Compound & Space group & System & Functional & Average volume per atom [Å³/atom] \\
\hline
ordered PbSi₀.₅Ge₁.₅ & Cm & +1.2% [001] uniaxial strain & DFT-PBEsol & 27.8 \\
Ge1 La1 O8 Si1 Ta1 & I4̄m2 & +1.5% (100) biaxial strain & PET-OMAD-S (machine-learned potential) & 12.6 \\